First-principles data

formula, symmetry, system, theory, result
A15 Nb3Ga, Pm-3n, "(110) surface, ending in Ga over Nb and, on the other side, ending in Nb over Nb and Nb", r2SCAN, mean surface excess energy per unit area 2.19 J/m²; azimuthally averaged mean surface stress (tensile > 0) 2.0 N/m
As2F2OSr2Ti2, "I4/mmm, #139", "(103) surface, outermost layer TiO, subsurface As and, on the other side, outermost layer As, subsurface F", r2SCAN, mean surface excess energy per unit area 0.89 J/m²; azimuthally averaged mean surface stress (tensile > 0) 1.5 N/m
AlGaMn, "P42/mmc, #131", "(100) surface, outermost layer Mn2GaAl, subsurface GaAl and, on the other side, outermost layer GaAl, subsurface Mn2GaAl", r2SCAN, mean surface excess energy per unit area 1.43 J/m²; azimuthally averaged mean surface stress (tensile > 0) -0.3 N/m
PbRh, "P6/mmm, #191", "(0001) surface, outermost layer 2 Pb, subsurface Rh3Pb and, on the other side, outermost layer Rh3Pb, subsurface 2 Pb", r2SCAN, mean surface excess energy per unit area 0.94 J/m²; azimuthally averaged mean surface stress (tensile > 0) 2.0 N/m
Ce5Tl3, I4/mcm, "(101) surface, ending in Tl over Ce and, on the other side, ending in Ce over Ce", r2SCAN, mean surface excess energy per unit area 0.86 J/m²; azimuthally averaged mean surface stress (tensile > 0) 0.4 N/m
BiAsN, Cm, "(001) surface, ending in N over N, Bi and As and, on the other side, ending in Bi over As", r²SCAN+rVV10, mean surface excess energy per unit area 0.068 J/m²; cleavage energy Ecl 8.5 meV/Å^2; azimuthally averaged mean surface stress (tensile > 0) 0.0 N/m
CLiNS, "Pnma, #62", "(111) surface, outermost layer S (out of LiS), subsurface LiN, S, C, C and LiN and, on the other side, outermost layer S, subsurface Li (out of LiS) and C", r2SCAN, mean surface excess energy per unit area 0.12 J/m²; azimuthally averaged mean surface stress (tensile > 0) 0.2 N/m
Ca4PdO6, R-3c, "(01-12) surface, ending in half a plane of Ca over O", r2SCAN, mean surface excess energy per unit area 1.44 J/m²; azimuthally averaged mean surface stress (tensile > 0) 1.6 N/m
Cu2CdSiTeSe3, Cm, "(110) surface, ending in half a plane of Cd over Te and, on the other side, ending in half a plane of Cd over Se", r2SCAN, mean surface excess energy per unit area 0.45 J/m²; azimuthally averaged mean surface stress (tensile > 0) 0.0 N/m
Mo3Sc2Si4, "Pnma, #62", "(100) surface, outermost layer Mo3Si2, subsurface Si and, on the other side, outermost layer Si, subsurface 4 Sc", r2SCAN, mean surface excess energy per unit area 2.35 J/m²; azimuthally averaged mean surface stress (tensile > 0) 2.3 N/m
FeGeMn2, "F-43m, #216", "(111) surface, outermost layer Mn, subsurface Ge and, on the other side, outermost layer Mn, subsurface Fe", r2SCAN, mean surface excess energy per unit area 1.70 J/m²; azimuthally averaged mean surface stress (tensile > 0) 1.1 N/m
ordered Mg0.25Hg0.75S, "P-43m, #215", "(110) surface, outermost layer Hg2S2, subsurface MgHgS2 and, on the other side, outermost layer MgHgS2, subsurface Hg2S2", r²SCAN+rVV10, mean surface excess energy per unit area 0.46 J/m²; azimuthally averaged mean surface stress (tensile > 0) 0.2 N/m
CuLa2RhZn4, "Amm2, #38", "(100) surface, outermost layer LaCu, subsurface Zn and, on the other side, outermost layer Zn, subsurface Zn and LaRh", r2SCAN, mean surface excess energy per unit area 1.24 J/m²; azimuthally averaged mean surface stress (tensile > 0) 0.3 N/m
Ag3P11, Cm, "(110) surface, ending in Ag over P and, on the other side, ending in P over P and Ag", r2SCAN, mean surface excess energy per unit area 0.59 J/m²; azimuthally averaged mean surface stress (tensile > 0) -0.2 N/m
ordered Mg0.5Cd0.5S, "P-4m2, #115", "(001) surface, outermost layer half a layer of Cd, subsurface S and Cd and, on the other side, outermost layer half a layer of Cd, subsurface S and Mg", r2SCAN, mean surface excess energy per unit area 0.67 J/m²; azimuthally averaged mean surface stress (tensile > 0) -0.2 N/m
Ag2Mg10Y, "Fmmm, #69", "(011) surface, outermost layer YMg4, subsurface Mg and, on the other side, outermost layer Mg, subsurface Mg and Mg2Ag2", r2SCAN, mean surface excess energy per unit area 0.86 J/m²; azimuthally averaged mean surface stress (tensile > 0) 0.6 N/m